First-principles data

Q: What does PET-OMat-S (machine-learned potential) give for Mn6Fe5Ge in #65?
A: The E_form is 0.02 eV/atom.

Q: What does DFT (LDA) give for Mg3S2Se(010) in #71 (d_slab = 13.2 Å)?
A: The E_surf is 0.53 J/m^2.

Q: What does DFT (r2SCAN) give for PdRuF6(10-10) in #148 (d_slab = 5.8 Å)?
A: The largest local spin magnetic moment μ_spin is 1.650 μ_B.

Q: What does MACE-MPA-0 (machine-learned potential) give for neutral interstitial copper (Cu_{i}) in Mg2CdZn5O8 in #160 (48-atom supercell, referenced to the pure elements)?
A: The formation energy E_f is 2.17 eV.